optB88-vdW gives orthorhombic Cs2AgF4 (Cmce, #64) an Ag spin magnetic moment ms of 0.43 μ_B.